DFT results

Calculations on a surface Ru atom (bonded to 2 H and 9 Ru, and to C of the adsorbate; level with the adsorbate-free surface's top heavy atom; one of 3 alike) beside intact adsorbed CH2 on Ru(0001) with 1 ML of H in fcc sites (θ = 0.99 nm⁻²) with r2SCAN on r2SCAN+rVV10 geometries (remark: a bond of the surface opens) yield a Bader atomic charge q(Ru) in the electronic ground state of 0.23 e and a Bader charge of Ru with the core hole (hole charge included) of -0.09 e.